DFT results

Compound, Space group, Case, Method, Remark, A_iso(¹⁷⁷Hf) [MHz], ¹⁷⁷Hf anisotropic hyperfine parameter b (A∥ = a + 2b) [MHz]
monoclinic HfO2, P21/c, "Ba on Hf's site next to Ti on Hf's site, charge -3, spin 1/2, about C1 symmetry, nucleus: Hf with 7 O at 2.06 to 2.21 Å, 3.2 Å from the atom with the most spin", PBEsol on HSE06 geometries, hardly checked against measurements for such a metal; the isotropic part lacks core polarization, 20.8, 0.32
hafnium zirconate, "Pc, no. 7", "tungsten–lanthanum complex (W_Hf–La_Zr), polar orthorhombic phase, Hf and Zr in alternate (001) planes, charge -1, spin 1, about C1 symmetry, nucleus: Hf with 7 O at 2.02 to 2.26 Å, 3.47 Å from the atom with the most spin", HSE06, hardly checked against measurements for such a metal; the isotropic part lacks core polarization, 5.48, 0.26
hafnon (hafnium orthosilicate), -, "vacancy–titanium complex (Va_Si–Ti_Hf), charge -3, spin 1/2, about Cs symmetry, nucleus: Hf with 8 O at 2.05 to 2.27 Å, 2.05 Å from the atom with the most spin", HSE06, the isotropic part lacks core polarization, -9.74, 2.50
wurtzite AlN, P63mc, "Ge on Al's site next to Hf on Al's site, charge +1, spin 1/2, about C1 symmetry, nucleus: Hf with 4 N at 2.02 to 2.08 Å, part of the defect, 2.89 Å from the atom with the most spin", DD-PBE0 on HSE06 geometries, this charge is never the stable one; the isotropic part lacks core polarization, 54.4, 18.7
monoclinic zirconium oxide, "P2_1/c, no. 14", "hafnium–carbon complex (Hf_Zr–C_O), charge +1, spin 1/2, on the O site with 3 Zr at a mean 2.09 Å, about C1 symmetry, nucleus: Hf with 6 O at 2.08 to 2.27 Å and 1 C at 2.22 Å, part of the defect, 2.22 Å from the atom with the most spin", DD-PBE0 on HSE06 geometries, the isotropic part lacks core polarization, -14.6, 1.47